Calculated properties

HSE06 (partly with r²SCAN force constants) + T-matrix and Boltzmann transport gives a Ti-for-Ga substitution in indium gallium zinc oxide (ZnInGaO4) (space group R3m) (ordered model, charge +1, no free-carrier scattering, 1e20 defects/cm³, averaged over directions) (remark: the same calculation in r2SCAN missed its lab check on dopants that give free carriers; the defect's scattering is probably a little low; the real, disordered material conducts heat much less well) a lattice thermal conductivity κL at 200 K of 42.7 W/(m·K), a lattice thermal conductivity κL at 400 K of 17.4 W/(m·K) and a lattice thermal conductivity κL at 600 K of 10.9 W/(m·K).

HSE06 (partly with r²SCAN force constants) + T-matrix and Boltzmann transport gives a P-for-In substitution in zinc-blende indium arsenide (charge +2, no free-carrier scattering, 1e20 defects/cm³) (remark: the same calculation in r2SCAN missed its lab check on dopants that give free carriers; the defect's scattering is probably a little low) a lattice thermal conductivity κL at 200 K of 26.4 W/(m·K), a lattice thermal conductivity κL at 400 K of 14.0 W/(m·K) and a lattice thermal conductivity κL at 600 K of 9.22 W/(m·K).

HSE06 (partly with r²SCAN force constants) + T-matrix and Boltzmann transport predicts that a Sn-for-C substitution in zinc-blende silicon carbide (neutral, 1e20 defects/cm³) (remark: the same calculation in r2SCAN missed its lab check; may not be converged in the phonon mesh) has a lattice thermal conductivity κL at 200 K of 231 W/(m·K), a lattice thermal conductivity κL at 400 K of 152 W/(m·K) and a lattice thermal conductivity κL at 600 K of 115 W/(m·K).

r²SCAN + T-matrix and Boltzmann transport predicts that the Al interstitial in c-boron arsenide (charge +1, no free-carrier scattering, 1e20 defects/cm³) (remark: this method missed its lab check on dopants that give free carriers; rough, as its electronic state depends on the k-points) has a lattice thermal conductivity κL at 200 K of 184 W/(m·K), a lattice thermal conductivity κL at 400 K of 101 W/(m·K) and a lattice thermal conductivity κL at 600 K of 77.7 W/(m·K).

r²SCAN + T-matrix and Boltzmann transport predicts that a C-for-Sb substitution in zinc-blende aluminum antimonide (charge -1, no free-carrier scattering, 1e20 defects/cm³) (remark: this method missed its lab check on dopants that give free carriers; the defect's scattering is probably a little low) has a lattice thermal conductivity κL at 200 K of 33.6 W/(m·K), a lattice thermal conductivity κL at 400 K of 19.7 W/(m·K) and a lattice thermal conductivity κL at 600 K of 14.2 W/(m·K).

r²SCAN + T-matrix and Boltzmann transport gives interstitial C in α-Al2O3 (space group R-3c) (charge +4, no free-carrier scattering, 1e20 defects/cm³, averaged over directions) (remark: this method missed its lab check on dopants that give free carriers; the defect's scattering is probably a little low) a lattice thermal conductivity κL at 200 K of 49.4 W/(m·K), a lattice thermal conductivity κL at 400 K of 21.5 W/(m·K) and a lattice thermal conductivity κL at 600 K of 14.7 W/(m·K).

r²SCAN + T-matrix and Boltzmann transport predicts that a vacancy on P's site in zinc-blende InP (space group F-43m) (charge +1, no free-carrier scattering, 1e20 defects/cm³) (remark: this method missed its lab check on dopants that give free carriers; the defect's scattering is probably a little low; a lower structure may have been missed; this charge state may not be the stable one) has a lattice thermal conductivity κL at 200 K of 18.2 W/(m·K), a lattice thermal conductivity κL at 400 K of 11.5 W/(m·K) and a lattice thermal conductivity κL at 600 K of 8.58 W/(m·K).

PBEsol (partly with r²SCAN force constants) + T-matrix and Boltzmann transport gives a Sn-for-Si substitution in β-silicon nitride (charge -2, Sn relaxed off the site, like an interstitial beside a vacancy, no free-carrier scattering, 1e20 defects/cm³, averaged over directions) (remark: the same calculation in r2SCAN missed its lab check on dopants that give free carriers; the defect's scattering is probably a little low; this method makes the pure crystal's conductivity far too high) a lattice thermal conductivity κL at 200 K of 68.5 W/(m·K), a lattice thermal conductivity κL at 400 K of 44.6 W/(m·K) and a lattice thermal conductivity κL at 600 K of 34.1 W/(m·K).

r²SCAN + T-matrix and Boltzmann transport predicts that As on O's site in wurtzite ZnO (space group P63mc) (neutral, 1 unpaired electron, 1e20 defects/cm³, averaged over directions) (remark: this method missed its lab check; leaves out scattering by the defect's spin or reorientation) has a lattice thermal conductivity κL at 200 K of 33.7 W/(m·K), a lattice thermal conductivity κL at 400 K of 19.2 W/(m·K) and a lattice thermal conductivity κL at 600 K of 13.3 W/(m·K).

PBEsol (partly with r²SCAN force constants) + T-matrix and Boltzmann transport predicts that a Be-for-Mg substitution in rock-salt magnesium oxide (neutral, Be relaxed off the site, 1e20 defects/cm³) (remark: the same calculation in r2SCAN missed its lab check) has a lattice thermal conductivity κL at 200 K of 64.8 W/(m·K), a lattice thermal conductivity κL at 400 K of 32.7 W/(m·K) and a lattice thermal conductivity κL at 600 K of 21.5 W/(m·K).

HSE06 (partly with r²SCAN force constants) + T-matrix and Boltzmann transport gives Nb on Ge's site in zinc-blende GeSi (space group F-43m) (ordered model, charge -1, 2 unpaired electrons, no free-carrier scattering, 1e20 defects/cm³) (remark: the same calculation in r2SCAN missed its lab check on dopants that give free carriers; leaves out scattering by the defect's spin or reorientation; from a small supercell, whose images affect the defect strongly; the real, disordered material conducts heat much less well) a lattice thermal conductivity κL at 200 K of 69.4 W/(m·K), a lattice thermal conductivity κL at 400 K of 40.8 W/(m·K) and a lattice thermal conductivity κL at 600 K of 30.7 W/(m·K).

PBEsol (partly with r²SCAN force constants) + T-matrix and Boltzmann transport gives a Se-for-N substitution in hexagonal gallium nitride (charge +1, no free-carrier scattering, 1e20 defects/cm³, averaged over directions) (remark: the same calculation in r2SCAN missed its lab check on dopants that give free carriers; the defect's scattering is probably a little low) a lattice thermal conductivity κL at 200 K of 167 W/(m·K), a lattice thermal conductivity κL at 400 K of 90.1 W/(m·K) and a lattice thermal conductivity κL at 600 K of 63.7 W/(m·K).

PBEsol (partly with r²SCAN force constants) + T-matrix and Boltzmann transport predicts that the Ni interstitial in boron nitride (BN) (space group F-43m) (neutral, 1e20 defects/cm³) (remark: the same calculation in r2SCAN missed its lab check; rough, as a distortion around the defect is nearly unstable) has a lattice thermal conductivity κL at 200 K of 225 W/(m·K), a lattice thermal conductivity κL at 400 K of 205 W/(m·K) and a lattice thermal conductivity κL at 600 K of 194 W/(m·K).

PBEsol (partly with r²SCAN force constants) + T-matrix and Boltzmann transport gives a P-for-Be substitution in wurtzite beryllium oxide (charge +3, no free-carrier scattering, 1e20 defects/cm³, averaged over directions) (remark: the same calculation in r2SCAN missed its lab check on dopants that give free carriers; the defect's scattering is probably a little low; from a small supercell, whose images affect the defect strongly; the force constants are rough) a lattice thermal conductivity κL at 200 K of 239 W/(m·K), a lattice thermal conductivity κL at 400 K of 119 W/(m·K) and a lattice thermal conductivity κL at 600 K of 86.9 W/(m·K).

r²SCAN + T-matrix and Boltzmann transport predicts that the H interstitial in 2H-aluminum nitride (charge -1, no free-carrier scattering, 1e20 defects/cm³, averaged over directions) (remark: this method missed its lab check on dopants that give free carriers; the defect's scattering is probably a little low) has a lattice thermal conductivity κL at 200 K of 476 W/(m·K), a lattice thermal conductivity κL at 400 K of 185 W/(m·K) and a lattice thermal conductivity κL at 600 K of 116 W/(m·K).

PBEsol (partly with r²SCAN force constants) + T-matrix and Boltzmann transport predicts that a C-for-P substitution in zinc-blende boron phosphide (space group F-43m) (charge -1, no free-carrier scattering, 1e20 defects/cm³) (remark: the same calculation in r2SCAN missed its lab check on dopants that give free carriers; from a small supercell, whose images affect the defect strongly) has a lattice thermal conductivity κL at 200 K of 645 W/(m·K), a lattice thermal conductivity κL at 400 K of 265 W/(m·K) and a lattice thermal conductivity κL at 600 K of 170 W/(m·K).

PBEsol (partly with r²SCAN force constants) + T-matrix and Boltzmann transport predicts that substitutional Ta in diamond cubic silicon (space group Fd-3m) (charge +1, Ta relaxed off the site, no free-carrier scattering, 1e20 defects/cm³) (remark: the same calculation in r2SCAN missed its lab check on dopants that give free carriers; from a small supercell, whose images affect the defect strongly) has a lattice thermal conductivity κL at 200 K of 53.4 W/(m·K), a lattice thermal conductivity κL at 400 K of 32.7 W/(m·K) and a lattice thermal conductivity κL at 600 K of 24.5 W/(m·K).

r²SCAN + T-matrix and Boltzmann transport predicts that the Mg interstitial in cubic diamond (carbon) (neutral, 1e20 defects/cm³) (remark: this method missed its lab check) has a lattice thermal conductivity κL at 200 K of 940 W/(m·K), a lattice thermal conductivity κL at 400 K of 368 W/(m·K) and a lattice thermal conductivity κL at 600 K of 311 W/(m·K).

HSE06 (partly with r²SCAN force constants) + T-matrix and Boltzmann transport predicts that a F-for-P substitution in zinc-blende aluminum phosphide (space group F-43m) (charge +2, F relaxed off the site, no free-carrier scattering, 1e20 defects/cm³) (remark: the same calculation in r2SCAN missed its lab check on dopants that give free carriers; the defect's scattering is probably a little low) has a lattice thermal conductivity κL at 200 K of 56.4 W/(m·K), a lattice thermal conductivity κL at 400 K of 33.0 W/(m·K) and a lattice thermal conductivity κL at 600 K of 24.4 W/(m·K).

r²SCAN + T-matrix and Boltzmann transport gives a P-for-O substitution in β-gallium oxide (threefold (two tetrahedral Ga neighbors) O site, charge -1, P relaxed off the site, no free-carrier scattering, 1e20 defects/cm³, averaged over directions) (remark: this method missed its lab check on dopants that give free carriers; the defect's scattering is probably a little low) a lattice thermal conductivity κL at 200 K of 21.2 W/(m·K), a lattice thermal conductivity κL at 400 K of 10.9 W/(m·K) and a lattice thermal conductivity κL at 600 K of 7.52 W/(m·K).

HSE06 (partly with r²SCAN force constants) + T-matrix and Boltzmann transport gives a Na-for-Ga substitution in ZB gallium arsenide (charge -2, no free-carrier scattering, 1e20 defects/cm³) (remark: the same calculation in r2SCAN missed its lab check on dopants that give free carriers; the defect's scattering is probably a little low) a lattice thermal conductivity κL at 200 K of 27.6 W/(m·K), a lattice thermal conductivity κL at 400 K of 16.8 W/(m·K) and a lattice thermal conductivity κL at 600 K of 12.1 W/(m·K).

HSE06 (partly with r²SCAN force constants) + T-matrix and Boltzmann transport gives a N-for-O substitution in c-indium oxide (neutral, 1 unpaired electron, 1e20 defects/cm³) (remark: the same calculation in r2SCAN missed its lab check; leaves out scattering by the defect's spin or reorientation) a lattice thermal conductivity κL at 200 K of 20.2 W/(m·K), a lattice thermal conductivity κL at 400 K of 8.92 W/(m·K) and a lattice thermal conductivity κL at 600 K of 6.04 W/(m·K).